Computed values

According to r2SCAN meta-GGA, a Cl-for-Se substitution (Cl(Se)) (site 2 of 2) in Mo2SeTe3 [P3m1] (25% Cl doping) has a theoretical E_gap (HOMO-LUMO) of 0.000 eV.